Simulation summary

Within transition-state theory on rev-vdW-DF2 with r2SCAN+rVV10's prefactor, a single Mo adatom on bare GaN(10-10) (remark: the same calculation in r2SCAN+rVV10 missed its lab check on barriers; the adatom is metastable, as it's lower once it enters or rearranges the surface; assumes that the spin changes freely along the path) is found to have a rate per path of hopping in the second easiest direction (25 °C) of 3.3e-26 s⁻¹, a rate per path of hopping in the second easiest direction (100 °C) of 2.3e-18 s⁻¹, a rate per path of hopping in the second easiest direction (250 °C) of 2e-09 s⁻¹ and a rate per path of hopping in the second easiest direction (400 °C) of 0.00018 s⁻¹. an isolated Ir adatom on Cu(110) under 3% biaxial compressive strain was studied in transition-state theory on PBEsol with r2SCAN+rVV10's prefactor (remark: not checked against measurements; the adatom is metastable, as it's lower once it enters or rearranges the surface; the adatom is partly embedded, or the surface buckles under it), where its rate per path of hopping in the second easiest direction (25 °C) equals 8.7e-36 s⁻¹, its rate per path of hopping in the second easiest direction (100 °C) equals 3.4e-26 s⁻¹, its rate per path of hopping in the second easiest direction (250 °C) equals 3e-15 s⁻¹ and its rate per path of hopping in the second easiest direction (400 °C) equals 3.5e-09 s⁻¹. Within transition-state theory on RPBE with PBEsol's prefactor, a single Cu atom adsorbed on Rh(110) (remark: the same calculation in r2SCAN+rVV10 missed its lab check on barriers) is found to have a rate per path of hopping in the second easiest direction (25 °C) of 3.1e-05 s⁻¹, a rate per path of hopping in the second easiest direction (100 °C) of 0.082 s⁻¹, a rate per path of hopping in the second easiest direction (250 °C) of 670 s⁻¹ and a rate per path of hopping in the second easiest direction (400 °C) of 98000 s⁻¹. Within transition-state theory on RPBE with PBEsol's prefactor, a single Rh atom adsorbed on Ru(10-10) (remark: the same calculation in r2SCAN+rVV10 missed its lab check on barriers; the slab's magnetism may be an artefact) is found to have a rate per path of hopping in the second easiest direction (25 °C) of 1.2e-07 s⁻¹, a rate per path of hopping in the second easiest direction (100 °C) of 0.00086 s⁻¹, a rate per path of hopping in the second easiest direction (250 °C) of 22 s⁻¹ and a rate per path of hopping in the second easiest direction (400 °C) of 6000 s⁻¹.